Crystal	Symmetry	Functional	Result
CuScOSe	P2221	r2SCAN	effective electron mass in the c direction 0.78 m_0; me* along a 0.95 m_0; electron effective mass along [010] 2.4 m_0
ZnRhF5	C2/c	r2SCAN	electron effective mass at 2° from the c axis 0.67 m_0; electron mass in a direction 2° away from the perpendicular to the b–c plane 1.9 m_0; electron effective mass along [010] 4.8 m_0
Ag2HgSiSe4	I-42m	r²SCAN+rVV10	mn* parallel to the (001) plane 0.080 m_0; effective electron mass in the c direction 0.13 m_0
Tl3LaTm2Te6	C2/m	r²SCAN+rVV10	me* along a 0.40 m_0; electron effective mass along [010] 0.74 m_0; electron effective mass perpendicular to the ab plane 2.1 m_0
C13H11NO4	P-1	r²SCAN+rVV10	electron effective mass along a direction 2° from [100] 3.0 m_0; conduction-band effective mass 21° off the ac-plane normal 39 m_0
Y2MnO2Se2	C2/m	r2SCAN	electron mass in a direction 9° away from the perpendicular to the b–c plane 1.2 m_0; electron effective mass along [010] 1.3 m_0; electron effective mass at 9° from the c axis 1.4 m_0
Ba4Mn3AmO12	R-3m	r²SCAN+U	mn* parallel to the (001) plane 21 m_0
Cs2CdPdCl6	I4/mmm	r²SCAN+rVV10	mn* parallel to the (001) plane 1.5 m_0; effective electron mass in the c direction 0.55 m_0
K2TeS4	C2/m	r²SCAN+rVV10	effective electron mass at 19° to the [101] direction 0.42 m_0; electron effective mass along [010] 3.5 m_0; effective electron mass at 22° to the [10−1] direction 3.9 m_0
AcO(OH)	P21	r2SCAN	electron effective mass along [010] 0.36 m_0; electron effective mass along a direction 21° from [100] 0.41 m_0; effective electron mass at 3° to the [101] direction 0.47 m_0
C3H8NNaO6S	P21/c	r²SCAN+rVV10	effective electron mass in the c direction 7.4 m_0; effective electron mass along a* 32 m_0
Ag2CdSnSe2S2	C2	r²SCAN+rVV10	electron effective mass along [010] 0.092 m_0; electron effective mass at 4° from the c axis 0.096 m_0; electron mass in a direction 4° away from the perpendicular to the b–c plane 0.12 m_0
Cr(SH)S	Pnma	r2SCAN	me* along a 0.39 m_0; electron effective mass along [010] 0.64 m_0; effective electron mass in the c direction 0.70 m_0
LaBr2Cl	P21/m	r²SCAN+rVV10	electron m* at 12° relative to the a–b plane normal 29 m_0; electron effective mass along a direction 12° from [100] 37 m_0
K2UBr6	P-31m	r²SCAN+rVV10	mn* parallel to the (001) plane 19 m_0; effective electron mass in the c direction 14 m_0
C10H10O6	C2/c	r²SCAN+rVV10	effective electron mass in the c direction 2.5 m_0
C22H22MnN8O6S2	P-1	r²SCAN+rVV10	me* along a 5.0 m_0; electron m* at 6° relative to the a–b plane normal 26 m_0
NaCrGeSe3	P21/m	r²SCAN+rVV10	electron effective mass along [010] 0.60 m_0; electron effective mass at 4° from the c axis 0.83 m_0; electron mass in a direction 4° away from the perpendicular to the b–c plane 3.8 m_0
Cu2ZnTeO6	C2/c	r2SCAN	electron effective mass along a direction 7° from [100] 3.9 m_0; electron m* at 7° relative to the a–b plane normal 6.1 m_0; electron effective mass along [010] 14 m_0
Cs6Au2HCl3	C2/m	r²SCAN+rVV10	electron effective mass perpendicular to the ab plane 0.50 m_0; me* along a 0.52 m_0; electron effective mass along [010] 0.52 m_0
Li2Sr3Zn2P4	P-3m1	r2SCAN	mn* parallel to the (001) plane 0.14 m_0; effective electron mass in the c direction 4.7 m_0
TlMoCl5	P-1	r²SCAN+U+rVV10	electron effective mass at 3° from the b axis 0.64 m_0; effective electron mass at 6° to the [10−1] direction 3.0 m_0; effective electron mass at 20° to the [1−11] direction 11 m_0
Nd3RuO7	Amm2	r2SCAN	me* along a 1.1 m_0; electron effective mass along [010] 5.1 m_0; effective electron mass in the c direction 9.9 m_0
CuMn2(PO4)3	P-1	r²SCAN+U	[1−10]-direction electron mass 1.9 m_0; effective electron mass at 14° to the [101] direction 29 m_0; effective electron mass at 11° to the [01−1] direction 50 m_0
Sr3Fe2IrO9	P-3m1	r²SCAN+U	mn* parallel to the (001) plane 0.99 m_0
MgCo2(PO4)2	P21/c	r²SCAN+U	effective electron mass at 24° to the [101] direction 34 m_0
GdY3Fe4O12	Pm	r²SCAN+U	effective electron mass in the c direction 2.4 m_0; me* along a 6.3 m_0; electron effective mass along [010] 8.0 m_0
C4H10N4Si	P21	r²SCAN+rVV10	electron effective mass along [010] 5.5 m_0; effective electron mass at 8° to the [101] direction 33 m_0
KCrAs2OSe6	C2	r²SCAN+rVV10	electron effective mass along [010] 0.65 m_0; electron mass in a direction 12° away from the perpendicular to the b–c plane 0.74 m_0; electron effective mass at 12° from the c axis 1.1 m_0
BaScS2F	P4/mmm	r2SCAN	mn* parallel to the (001) plane 0.29 m_0; effective electron mass in the c direction 3.0 m_0
C9H11Cl3N2O3	P-1	r²SCAN+rVV10	effective electron mass at 11° to the [110] direction 7.0 m_0; electron effective mass at 23° from the c axis 11 m_0; effective electron mass at 23° to the [1−11] direction 43 m_0
PbSnWO6	P-31c	r2SCAN	mn* parallel to the (001) plane 0.46 m_0; effective electron mass in the c direction 2.7 m_0